{"formula": "Ni3La4O10", "sg": "I4/mmm, no. 139", "xc": "r2SCAN+U", "states at the Fermi level [per eV per atom]": 0.10}
{"formula": "HgBiSbS4", "sg": "C2/m, no. 12", "xc": "r2SCAN + spin-orbit coupling", "valence spin splitting [meV]": 0.00, "valence spin splitting coefficient α [eV Å]": 0.00, "conduction spin splitting [meV]": 0.00, "conduction spin splitting coefficient α [eV Å]": 0.00}